Formula & Case & Method & Remark & Result \\
\hline
amorphous HfO$_{2}$ with 6.7 OH/nm² & reaction O-H* + HfCl4 → O-HfCl3* + HCl, 1.19 nm² cell, gas at 10 Pa & transition-state theory on r2SCAN+rVV10 & not checked against measurements; one patch of a glass that a learned potential made & activation energy from the local Arrhenius slope for gaseous product desorption at 250 °C 0.19 eV; log10 of the prefactor of desorption of the gaseous product in s⁻¹ at 250 °C 14.2; log10 of the rate coefficient for desorption of the gaseous product in s⁻¹ at 250 °C 12.4 \\
amorphous SiO$_{2}$ with 4.1 OH/nm² & reaction [C2H3O2]* + WF6 → F* + [C2H3O2]WF5 at a full inhibitor layer of acetic acid (bound by AcOH + OH* → C2H3O2* + H2O; 3.4 per nm²), 1.45 nm² cell, gas at 10 Pa & transition-state theory on ωB97M-V//r2SCAN+rVV10 & not checked against measurements; one patch of a glass that a learned potential made; the slab has a lower form; with estimated vibrations & activation energy from the local Arrhenius slope for gaseous product desorption at 400 °C 1.07 eV; log10 of the rate coefficient for desorption of the gaseous product in s⁻¹ at 400 °C 12.0 \\
amorphous Al$_{2}$O$_{3}$ with 7.2 OH/nm² & reaction O-H* + SiMe2(nBu)(NMe2) → O-SiMe2(nBu)* + HNMe2 (SiMe2(nBu)(NMe2) = butyl(dimethylamino)dimethylsilane), 2.22 nm² cell, gas at 10 Pa & transition-state theory on HSE06-D3(BJ)//r2SCAN+rVV10 & not checked against measurements; one patch of a glass that a learned potential made; the slab has a lower form & activation energy from the local Arrhenius slope for gaseous product desorption at 250 °C 0.32 eV; log10 of the rate coefficient for desorption of the gaseous product in s⁻¹ at 250 °C 12.4 \\
hydroxylated m-ZrO$_{2}$($\bar{1}$11) with 4.5 × 10¹⁴ bridging OH/cm² & reaction O-H* + Hf(MeCp)2Me(OMe) → O-Hf(MeCp)2Me* + MeOH (Hf(MeCp)2Me(OMe) = methoxo(methyl)bis(methylcyclopentadienyl)hafnium), 1.33 nm² cell, gas at 10 Pa & transition-state theory on ωB97M-V//r2SCAN+rVV10 & not checked against measurements & activation energy from the local Arrhenius slope for gaseous product desorption at 250 °C 0.75 eV; log10 of the rate coefficient for desorption of the gaseous product in s⁻¹ at 250 °C 9.9 \\